compound & symmetry & method & result \\
\hline
KLiTiF6 & P312 & r2SCAN & magnitude of e²qQ/h at the Li site 0.026 MHz; Li NQR frequency ν_NQR (highest line) 0.013 MHz; electric field gradient V_zz at Ti 0.182 ×10²¹ V/m²; Ti-site field-gradient asymmetry parameter 0.00; magnitude of e²qQ/h at the Ti site 1.08 MHz; Ti NQR frequency ν_NQR (highest line) 0.232 MHz \\
monoclinic MgPdGa3 & P21/c & r2SCAN & magnitude of e²qQ/h at the Pd site 63.3 MHz; Pd NQR frequency ν_NQR (highest line) 18.3 MHz \\